DFT results

formula	system	method	remark	result
hydroxylated α-quartz SiO2(0001) (9.7 geminal silanols/nm²)	etch step (*O)SiCl3 + HCl(g) + H2O(g) → *OH + H2O(g) + SiCl4(g) (HCl breaking the last Si-O back bond, with H2O as the proton's relay; once the site has reacted with 1 HCl), 1.44 nm² cell	HSE06-D3(BJ)//r2SCAN+rVV10 with a ωB97M-V cluster correction	not checked against measurements; a lower adsorbed state, with the proton already passed, may exist	co-adsorption energy of both molecules before reaction (negative if bound) -0.83 eV
Si(100)-(2×1) passivated with one H per dimer atom (two per dimer)	etch step (*Si)2(*SiH)SiF + HF(g) + NH3(g) → (*Si)2SiF2 + *SiH2 + NH3(g) (HF breaking the Si-Si dimer bond, with NH3 as the proton's relay), 1.18 nm² cell	ωB97M-V//r2SCAN+rVV10 with a CCSD(T) cluster correction	not checked against measurements	co-adsorption energy of both molecules before reaction (negative if bound) -0.86 eV; reaction energy (from the separated reactants to the separated products) -1.57 eV; reaction energy (from the separated reactants to the adsorbed products, before desorption) -1.79 eV; desorption energy of the gaseous product 0.21 eV